r2SCAN predicts that ζ-Mn2N (space group Pbcn) has a formation energy per atom of -0.5 eV atom⁻¹.
r2SCAN+rVV10 gives La₃SiSb (space group #62) a formation energy per atom of -1.0 eV atom⁻¹.
r2SCAN predicts that Sc₂SnO₂ (scandium tin oxide) (space group #139) has a formation energy per atom of -2.7 eV atom⁻¹.
r2SCAN+U gives CrF₃ (chromium trifluoride) (space group #74) a formation energy per atom of -3.0 eV atom⁻¹. As measured, CrF3 (hexagonal, R-3c) has a formation enthalpy of -1159 kJ/mol, or -3.0031 eV/atom (298 K).
r2SCAN+rVV10 predicts that CoC₄H₂O₄·3H₂O (space group #2) has a formation energy per atom of -0.9 eV atom⁻¹.
r2SCAN+U predicts that BiMnVO₅ (bismuth manganese vanadium oxide) (space group #2) has a formation energy per atom of -2.1 eV atom⁻¹.
r2SCAN predicts that La₁₅Ni₈O₃₂ (lanthanum nickel oxide) (space group #8) has a formation energy per atom of -2.9 eV atom⁻¹.
r2SCAN gives Ca₂CuNiN₂ (calcium copper nickel nitride) (space group #47) a formation energy per atom of -0.7 eV atom⁻¹.
r2SCAN gives ZrCrAs₂ (zirconium chromium arsenide) (space group #164) a formation energy per atom of -0.9 eV atom⁻¹.
r2SCAN gives Ta₃AlC₂ MAX phase a formation energy per atom of -0.7 eV atom⁻¹.
r2SCAN gives SrAg₃Sb₂ (strontium silver antimonide) (space group #164) a formation energy per atom of -0.4 eV atom⁻¹.
r2SCAN predicts that Dy₃Fe₆Ge₅ (dysprosium iron germanide) (space group #71) has a formation energy per atom of -0.4 eV atom⁻¹.
r2SCAN+rVV10 gives TaNiAs (tantalum nickel arsenide) (space group #62) a formation energy per atom of -0.5 eV atom⁻¹.
HSE06+D3 gives Cu2CdSnTe3S (space group Cm) a formation energy per atom of -0.3 eV atom⁻¹.
r2SCAN+U gives Li₈Mn₅O₁₀ (lithium manganese oxide) (space group #1) a formation energy per atom of -2.0 eV atom⁻¹.
r2SCAN+rVV10 gives ordered CdSnAs₁.₅P₀.₅ (space group #5) a formation energy per atom of -0.2 eV atom⁻¹.
r2SCAN+rVV10 gives ZnInAsSe (space group #115) a formation energy per atom of -0.5 eV atom⁻¹.
r2SCAN gives Ti3AlN (space group Pm-3m) a formation energy per atom of -1.0 eV atom⁻¹.
r2SCAN predicts that Mn₃SnGe₂ (manganese tin germanide) (space group #191) has a formation energy per atom of -0.1 eV atom⁻¹.
r2SCAN gives Gd₅Y₃O₁₂ (gadolinium yttrium oxide) (space group #24) a formation energy per atom of -3.8 eV atom⁻¹.
r2SCAN predicts that NbPt6Ga (space group P4/mmm) has a formation energy per atom of -0.6 eV atom⁻¹.
HSE06 predicts that RbCr3O8 (space group C2/m) has a formation energy per atom of -1.8 eV atom⁻¹.
r2SCAN gives NbB₃ (niobium boride) (space group #15) a formation energy per atom of -0.5 eV atom⁻¹.
r2SCANh predicts that the Zr-Pd-Sn compound ZrPdSn (space group #194) has a formation energy per atom of -0.7 eV atom⁻¹.
r2SCAN+rVV10 predicts that Ga₄GeSb₂Se (space group #121) has a formation energy per atom of -0.2 eV atom⁻¹.
r2SCAN predicts that monoclinic yttrium oxyhydroxide has a formation energy per atom of -2.9 eV atom⁻¹.
r2SCAN predicts that Nb₂BS (space group #194) has a formation energy per atom of -1.0 eV atom⁻¹.
r2SCAN gives the V-Fe-Co-Ga compound VFeCo₄Ga₂ (space group #166) a formation energy per atom of -0.3 eV atom⁻¹.
r2SCAN+U gives cubic SrMn₇O₁₂ a formation energy per atom of -2.2 eV atom⁻¹.
r2SCAN gives ScCo3Al2 (space group P-3m1) a formation energy per atom of -0.4 eV atom⁻¹.
r2SCAN predicts that ordered Mg₀.₅Hg₀.₅SiAs₂ (space group #82) has a formation energy per atom of -0.2 eV atom⁻¹.
r2SCAN+rVV10 gives Rb₂Te₅ (rubidium telluride) (space group #12) a formation energy per atom of -0.6 eV atom⁻¹.